Calculated properties

Task: estimate the r2SCAN+rVV10 result for the reaction O-[C5H13O2Si]* + Hf(NMe2)4 → O-Hf(NMe2)3* + [C5H13O2Si]NMe2 (Hf(NMe2)4 = tetrakis(dimethylamido)hafnium) at a full inhibitor layer of trimethoxy(propyl)silane (bound by Si(nPr)(OMe)3 + H* → SiC5H13O2* + CH4O; 2.8 per nm²) on amorphous SiO2 with 4.1 OH/nm² (simulation cell cross-section 1.45 nm²) (remark: one patch of a glass that a learned potential made; the slab has a lower form).
Answer: Bader atomic charge of the O atom taking part in the reaction, at the transition state -1.60 e, Bader atomic charge of the Si atom taking part in the reaction, at the transition state 3.17 e, Bader atomic charge of the Hf atom taking part in the reaction, at the transition state 2.50 e and Bader atomic charge of the N atom taking part in the reaction, at the transition state -1.50 e

Q: What does r2SCAN+rVV10 give for the reaction Hf(NMe2)4 → HfC8H24N4(H)* (in which the surface's O-H bond parts, with what it took from the surface in brackets; Hf(NMe2)4 = tetrakis(dimethylamido)hafnium) at a full inhibitor layer of 3-hexyne (bound by hexyne + H* → C6H11*; 2.5 per nm²), less one molecule per cell, on amorphous HfO2 with 6.7 OH/nm² (simulation cell cross-section 1.19 nm²) (remark: an unconfirmed saddle; one patch of a glass that a learned potential made)?
A: The Bader atomic charge of the O atom taking part in the reaction, at the transition state is -1.34 e, the Bader atomic charge of the H atom taking part in the reaction, at the transition state is 0.56 e and the Bader atomic charge of the N atom taking part in the reaction, at the transition state is -1.25 e.

Task: estimate the r2SCAN+rVV10 result for the reaction O-[C3H9Si]* + HfCl4 → O-HfCl3* + [C3H9Si]Cl at a full inhibitor layer of (dimethylamino)trimethylsilane (bound by SiMe3(NMe2) + H* → SiC3H9* + C2H7N; 2.7 per nm²), less one molecule per cell, on amorphous Al2O3 with 7.2 OH per nm² (1.11 nm² cell) (remark: one patch of a glass that a learned potential made; the slab has a lower form).
Answer: Bader atomic charge of the O atom taking part in the reaction, at the transition state -1.54 e, Bader atomic charge of the Si atom taking part in the reaction, at the transition state 2.91 e, Bader atomic charge of the Hf atom taking part in the reaction, at the transition state 2.59 e and Bader atomic charge of the Cl atom taking part in the reaction, at the transition state -0.68 e